Simulation summary

Within LDA on r2SCAN+rVV10 geometries, a nonpolar o-phase (Pbcn) Hf0.5Zr0.5O2 (100) film with 6 layers of metal ions and vacuum on both sides (indexed on a 4.9 × 5.7 × 5.2 Å cell, Hf and Zr in alternate planes, at -3% biaxial strain, bare) (remark: not checked against measurements) is found to have a ΔE_bulk of the parent crystal at the same strain vs. the strain-free m-phase (P21/c) of 191.6 meV per cation.
Within one-shot HSE06 on r2SCAN+rVV10 orbitals and geometries, a nonpolar o-phase (Pbcn) HfO2 (111) film with 5 layers of metal ions and vacuum on both sides (indexed on a 4.9 × 5.7 × 5.2 Å cell, at -3% biaxial strain, bare) (remark: not checked against measurements) is found to have a ΔE_bulk of the parent crystal at the same strain vs. the strain-free m-phase (P21/c) of 145.0 meV per cation.
a free-standing (112) film of 8 cation layers cut from tetragonal (P42/nmc) ZrO2 (indexed on a 3.6 × 3.6 × 5.2 Å cell, at -3% biaxial strain, bare) was studied in LDA on r2SCAN+rVV10 geometries (remark: not checked against measurements), where its ΔE_bulk of the parent crystal at the same strain vs. the strain-free m-phase (P21/c) equals 78.8 meV per cation.